Formula; Space group; System; Functional; Result
tetragonal HgSiN₂; I4̄2d, tetragonal; -; r²SCAN; "mass per unit volume 8.77 g/cm^3; ΔE vs. competing phases 410 meV atom⁻¹; E_coh per atom 4.01 eV per atom"
trigonal ordered Mg₀.₂Zn₀.₈Se; P3m1, trigonal; -; r²SCAN with the gap of HSE06, with independent particles; "extinction coefficient k of the film at 633 nm 0.00; thin-film refractive index (n) at λ = 633 nm 2.50"
triclinic LiMoOCl₂F₃; P1̄, triclinic; -; r²SCAN+rVV10; "mass per unit volume 3.40 g/cm^3; ΔE vs. competing phases 8 meV atom⁻¹; E_coh per atom 4.22 eV per atom"
monoclinic CuAuWTe₄; P2₁/m, monoclinic; -; r²SCAN; "mass per unit volume 8.17 g/cm^3; ΔE vs. competing phases 122 meV atom⁻¹; E_coh per atom 3.47 eV per atom; electronic density of states at the Fermi level N(EF) 0.47 per eV per atom"
cubic Sr₄Bi₃Br; Pm3̄m, cubic; -; r²SCAN+rVV10; "mass per unit volume 5.82 g/cm^3; ΔE vs. competing phases 133 meV atom⁻¹; E_coh per atom 3.33 eV per atom; electronic density of states at the Fermi level N(EF) 0.64 per eV per atom"
rhombohedral Li₄C₄Bi; R3̄m, rhombohedral; -; r²SCAN; cell volume per atom 15 Å³ per atom
trigonal Bi₂Te₃; P3̄m1, trigonal; temperature: 600, bands: hse06, carriers: holes, doping: 19; perturbation theory (r²SCAN); electronic dielectric constant supplied to AMSET 19.9
MgTi(PO4)2; C2/m; (11-2) surface; r²SCAN; surface energy 0.6 J/m^2